1. bare (110) face of RuAl, surface Ru atom (bonded to 6 Al and 4 Ru, and to C of the adsorbate; 0.1 Å above the adsorbate-free surface's top heavy atom; one of 2 alike) beside intact adsorbed CoCp(CO)2, at a coverage of 1.00/nm²: r2SCAN ΔSCF on r2SCAN+rVV10 geometries (remark: its lab check passed, but had no case like this) core-level Ru 3d5/2 binding-energy shift (relative to the substrate's own line) 0.45 eV, initial-state part of the Ru 3d5/2 shift (relative to the substrate's own line) 0.41 eV, final-state (screening) part of the Ru 3d5/2 shift (relative to the substrate's own line) 0.04 eV
2. Σ17 (223)[1-10] symmetric tilt grain boundary in rock-salt HfN: r2SCAN + Landauer transport (remark: this method missed its lab check on pure metals' clean boundaries; a lower structure may exist; may not be converged) specific resistance 3.35 fΩ m², mean electron reflection probability 79.8 %, Landauer conductance per area 0.2382 ×10¹⁵ S/m²